According to GGA-PBE, MnRu4Si3 [P4/mmm] has an energy above competing phases of 12 meV/atom.
At the r²SCAN+U level, BaSr2Mn3O9 [P4/mmm] shows an energy above competing phases of 78 meV/atom.
At the GGA-PBE level, Cs4Pb9 [I4mm] shows an energy above competing phases of 21 meV/atom.
According to r²SCAN, InAlTe3 [Cm] has an energy above competing phases of 19 meV/atom.
According to r²SCAN, VCo2Zn [Fm-3m] has an energy above competing phases of -59 meV/atom and a states at Fermi level of 0.35 per eV per atom.
According to r²SCAN, Hf3Ir2PdAl3 [P-62m] has an energy above competing phases of -14 meV/atom and a states at Fermi level of 0.49 per eV per atom.
According to r²SCAN, Th(PO4)F [Pnma] has an energy above competing phases of -38 meV/atom.
According to r²SCAN, RbBF4 [I41/amd] has an energy above competing phases of -295 meV/atom.
At the r²SCAN+rVV10 level, YIn3Cl6 [P21] shows an energy above competing phases of 33 meV/atom.
According to r²SCAN+rVV10, K2HgBr4 [Fd-3m] has an energy above competing phases of 56 meV/atom.
According to GGA-PBE, Li5OI3 [P4/mmm] has an energy above competing phases of 40 meV/atom.
According to r²SCAN, NaAgI2 [P4/mmm] has an energy above competing phases of 37 meV/atom.
At the r²SCAN level, Hf2ZrB6 [P6/mmm] shows an energy above competing phases of 2 meV/atom and a states at Fermi level of 0.08 per eV per atom.
According to r²SCAN, SiO2N [R3] has an energy above competing phases of 19 meV/atom.
According to r²SCAN, LiBe5H11 [P21/c] has an energy above competing phases of 16 meV/atom.
At the r²SCAN level, CaWMoO7 [P1] shows an energy above competing phases of 39 meV/atom and a cohesive energy of 6.10 eV/atom.